DFT results

Task: estimate the DFT-r2SCAN result for PtMn2Cr (space group No. 123).
Answer: mean Bader basin volume (Cr) 12.0 Å³, mean Bader basin volume (Mn) 11.9 Å³ and mean Bader basin volume (Pt) 21.8 Å³